First-principles data

- solid Dy2(C7H11O4)6 (C7H11O4 has SMILES CCOC(=O)C=C([O-])OCC), molecular crystal, space group P-1, 2 formula units per primitive cell: rev-vdW-DF2 mean Dy-O bond length 2.380 Å, mean bridged Dy-Dy distance 3.933 Å, shortest intermolecular O-H contact 2.23 Å, shortest intermolecular C-H contact 2.63 Å, shortest intermolecular H-H contact 2.22 Å